Calculated properties

CCSD(T)//ωB97X-D3(BJ) gives the gas-phase electron-impact dissociative ionization e + La(SH)<sub>2</sub> → La(SH)⁺ + SH + 2e (remark: not checked against measurements) a thermochemical threshold energy at 0 K of 9.43 eV.
r2SCAN-D4//ωB97X-D3(BJ) predicts that electron attachment to an isolated HCNH molecule with dissociation into neutral NH and the CH⁻ anion (parent molecule: iminomethyl radical) (remark: not checked against measurements) has a thermochemical threshold energy at 0 K of 5.60 eV.
CCSD(T)//ωB97X-D3(BJ) predicts that the reaction SiHClBr<sub>2</sub>(g) + e⁻ → SiClBr<sub>2</sub>⁻(g) + H(g) (remark: not checked against measurements) has a thermochemical threshold energy at 0 K of 0.75 eV.
r2SCAN-D4//ωB97X-D3(BJ) predicts that the loss of F⁻ from MoF(OH) on gas-phase electron attachment to leave neutral Mo(OH) (remark: not checked against measurements) has a thermochemical threshold energy at 0 K of 2.11 eV.